{"formula": "Ba2Zn(BO3)F3", "sg": "R3m", "xc": "DFT (r2SCAN)", "atomic volume [A^3/atom]": 13.6}
{"formula": "Ta3Ir2PtAl2Sb", "sg": "I-4m2", "xc": "r2SCANh", "atomic volume [A^3/atom]": 18.6}